CH2CH2I adsorbed on Ir(111)
functional: r²SCAN+rVV10//rev-vdW-DF2
remark: the same calculation in rev-vdW-DF2 missed its lab check
energy of formation from CH4(g), HI(g) and H2(g): 0.33 eV

N on O's site in amorphous InGaZnO4 of low density (4.75 g/cm³), at an O site originally bonded to Ga at 1.82 Å, In at 2.06 Å, In at 2.11 Å, Fermi level at the conduction band minimum, against ½N2 and ½O2
functional: HISS
remark: a learned potential made the glass; not checked against measurements, and a related check on crystals missed; a single hole may be bound too weakly; one site in one model
defect formation energy E^f[X^q] for q = 0: 4.86 eV

Ru(cyclo-CH2CHCHCHCHCH)(C6H6) adsorbed on the Ru(10-11) surface
functional: RPBE//rev-vdW-DF2
remark: the same calculation in rev-vdW-DF2 missed its lab check
energy of formation from Ru(s), CH4(g) and H2(g): 13.57 eV

PH/NiSi(111) with mixed Ni/Si termination
functional: optB88-vdW//rev-vdW-DF2
remark: the same calculation in rev-vdW-DF2 missed its lab check
formation energy relative to PH3(g) and H2(g): -0.86 eV

Mo(acac)2 adsorbed on Mo(110), acac: acetylacetonate
functional: rev-vdW-DF2
remark: this method missed its lab check
formation energy w.r.t. Mo(s) + CH4(g) + H2O(g) + H2(g): 5.39 eV

atomic H adsorbed on Al-terminated RuAl(100)
functional: rev-vdW-DF2
remark: this method missed its lab check
energy of formation from H2(g): -0.19 eV

Cu(111) with adsorbed CH3NHC
functional: RPBE//rev-vdW-DF2
remark: the same calculation in rev-vdW-DF2 missed its lab check
energy of formation from CH4(g), NH3(g) and H2(g): 3.93 eV

CHC/HfN(100) with mixed Hf/N termination
functional: optB88-vdW//rev-vdW-DF2
remark: the same calculation in rev-vdW-DF2 missed its lab check; the program warned about an electronic state
formation energy relative to CH4(g) and H2(g): 2.90 eV

F interstitial in amorphous In-Ga-Zn-O (In:Ga:Zn = 5:1:6), at a site where it rests at charge -1 as a fluoride ion, with F bonded to Zn at 2.06 Å, Zn at 2.10 Å, Fermi level at the conduction band minimum, against ½F2
functional: HISS
remark: a learned potential made the glass; not checked against measurements; one site in one model
defect formation energy E^f[X^q] for q = -1: -3.37 eV

an O vacancy in amorphous Ga-Zn oxide (Ga:Zn = 1:2), mean over 4 sites with 2 Ga + 2 Zn around the O site, Fermi level at the conduction band minimum, against ½O2
functional: hybrid DFT (HSE06)
remark: a learned potential made the glass; not checked against measurements
defect formation energy E^f[X^q] for q = +2: 3.97 eV

H interstitial near where pseudomorphic Al0.5Ga0.5N meets the (0001) face of GaN, 5.3 Å into the GaN from interface 1, the Ga face, (0001), of GaN against Al0.5Ga0.5N, bonded to 1 N at charge +1, bonded to 3 Ga at charge -1, Fermi level at the VBM of GaN, against H2 molecules
functional: hybrid DFT (HSE06)
remark: one site in one model; not checked against measurements
E^f (q = +1): -0.77 eV
E^f (q = 0): 3.02 eV
E^f (q = -1): 5.04 eV

Rh(111) with adsorbed CH2N
functional: optB88-vdW//rev-vdW-DF2
remark: the same calculation in rev-vdW-DF2 missed its lab check
energy of formation from CH4(g), NH3(g) and H2(g): 1.02 eV

Co* on Si-terminated CoSi2(111) (* = surface-bound atom)
functional: r²SCAN+rVV10//rev-vdW-DF2
remark: the same calculation in rev-vdW-DF2 missed its lab check
formation energy with solid elemental Co as reference: -0.29 eV

+2 charged peroxide defect (self-trapped holes) in amorphous Ga2O3, on atoms within a few Å of an O site at the top of the valence band, originally bonded to Ga at 1.80 Å, Ga at 1.87 Å, Ga at 2.13 Å, Fermi level at the conduction band minimum, against the perfect film
functional: DFT (r2SCAN)
remark: a learned potential made the glass; not checked against measurements, and a related check on crystals missed; one site in one model
defect formation energy E^f[X^q] for q = +2: 4.87 eV

B2 adsorbed on Al-terminated γ-TiAl(110)
functional: RPBE//rev-vdW-DF2
remark: the same calculation in rev-vdW-DF2 missed its lab check
formation energy relative to BH3(g) and H2(g): -1.27 eV

CH3NCH adsorbed on Al/Co-terminated CoAl(110)
functional: optB88-vdW//rev-vdW-DF2
remark: the same calculation in rev-vdW-DF2 missed its lab check
energy of formation from CH4(g), NH3(g) and H2(g): 1.29 eV

Ta(HI)N adsorbed on (10-11)-oriented ε-TaN terminated by nitrogen atoms
functional: optB88-vdW//rev-vdW-DF2
remark: the same calculation in rev-vdW-DF2 missed its lab check
formation energy w.r.t. Ta(s) + HI(g) + NH3(g) + H2(g): -1.43 eV

SiClCH3/Ti5Si3(0001) with mixed Si/Ti termination
functional: rev-vdW-DF2
remark: this method missed its lab check; the program warned about an electronic state; some starts fell apart, so it may be short-lived
ΔE_form (ref. CH4(g), SiH4(g), HCl(g), H2(g)): -2.37 eV

Ti(CH3CH(CH3)O)(CH3C(CH3)O) adsorbed on N/Ti-terminated TiN(100)
functional: rev-vdW-DF2
remark: this method missed its lab check
formation energy w.r.t. Ti(s) + CH4(g) + H2O(g) + H2(g): 1.62 eV

RuH2(PF3) on CsCl-type RuSi(110) terminated by both Ru and Si
functional: optB88-vdW//rev-vdW-DF2
remark: the same calculation in rev-vdW-DF2 missed its lab check
formation energy w.r.t. Ru(s) + HF(g) + PH3(g) + H2(g): -2.49 eV

single N-for-O substitution in an amorphous oxide with cation composition In:Ga:Zn = 2:1:2, at an O site originally bonded to Ga at 1.94 Å, Zn at 1.98 Å, Zn at 1.99 Å, In at 2.22 Å, Fermi level at the conduction band minimum, against ½N2 and ½O2
functional: DFT (r2SCAN)
remark: a learned potential made the glass; not checked against measurements, and a related check on crystals missed; a single hole may be bound too weakly; one site in one model; includes a lasting rearrangement of the glass
defect formation energy E^f[X^q] for q = 0: 4.80 eV